Calculated properties

Q: What does r²SCANh give for tin hexaselenohypodiphosphate (Sn₂P₂Se₆) in P2₁/c (based on the r²SCAN-rVV10 crystal structure)?
A: The theoretical minimum direct band gap is 1.98 eV.
Experimentally, Sn2P2Se6 (P21/c) has a band gap of 1.73 eV (single crystal).